DFT results

- Zr₄CuZn [No. 123], lattice parameters set to Ti₄CuZn values: DFT (r2SCAN) lowest optical-branch frequency at the BZ center (negative for an imaginary mode) 87.02 1/cm
- diyttrium carbide electride [No. 166]: DFT (r2SCAN) θD from elastic constants 305.6 K
- AlGa2N3 [Imm2]: DFT (PBEsol) V/N 11.1 Å^3/atom
- TiRu [No. 65]: DFT (PBEsol) mass per unit volume 8.639 g/cm³, nearest-neighbor distance averaged over all atoms 2.533 Å, a 3.062 Å, b 4.634 Å, unit cell dimension c 4.035 Å, average distance from the Ti site to its 12 nearest neighbors 2.792 Å
- Ga₂Al₅P₄As₃ [No. 160]: hybrid DFT (HSE06) (remark: doubtful: it includes the strain energy of another functional's geometry) formation energy from the elements -0.63 eV per atom
- MgAuGaSe₃ [No. 8]: hybrid DFT (HSE06) mass per unit volume 5.791 g/cm³, nearest-neighbor distance averaged over all atoms 2.452 Å, a 13.63 Å, b 4.115 Å, unit cell dimension c 5.990 Å, ∠(a, c) of the conventional cell 115.7 deg
- Ru₂AlGe [No. 123]: LAK density of states N(E) averaged over approximately EF ± 0.4 eV 0.443 states/eV per atom
- Ca₂Al₃ [No. 71]: MACE-MPA-0 (machine-learned potential) formation energy from the elements -0.26 eV per atom
- MgNiO₂ [No. 141], +1% (001) biaxial strain: rigid-ion Morse (force field) (remark: not the ground state) lowest optical-branch frequency at the BZ center (negative for an imaginary mode) 180.5 1/cm
- Sc₂TiGa [No. 123]: SevenNet-l3i5 (machine-learned potential) K0 72 GPa
- NaGaH [No. 166]: OFR2 V/N 16.5 Å^3/atom
- zinc blende ZnO, +1.12% shear, axes [001] and [110]: DFT (PBEsol) ΔE vs. the undeformed cell 0.292 meV atom⁻¹, σ_shear 0.709 GPa